Simulation summary

DFT (PBEsol) predicts that lithium at the copper position (LiCu) in tetragonal Cu₂NiTe₄Zn [No. 121] (1 of 8 replaced) has a substitutional energy of -0.81 eV.
rev-vdW-DF2 predicts that sodium at the silicon position (NaSi) in hexagonal moly disilicide (1 of 18 replaced) has a theoretical occupied-unoccupied gap of 0.000 eV.
revTPSS predicts that the (112̄0) rhombohedral Ge₂STe surface [No. 160] (thickness t = 8.0 Å) has an E_vac − E_VBM of 4.80 eV.
hybrid DFT (HSE06) gives palladium at the tungsten position (PdW) in hP12-tungsten diboride [No. 194] (6.25% Pd doping) a DOS near E_F (about ±0.4 eV) of 0.202 states/eV per atom.